DFT results

C16H10Cl2N2O4 in P21/c by r²SCAN+rVV10 shifted to the HSE06 gap => photon energy hν at the 10 per micron onset of direct absorption 1.89 eV, ideal PCE at 0.5 μm absorber thickness (direct transitions only) 13.9 %
MgGeO3 (magnesium metagermanate) in Pmma, orthorhombic by r2SCAN => hole effective mass along the a axis 1.6 mₑ, hole effective mass along c 2.4 mₑ, hole mass along the b-axis 7.4 mₑ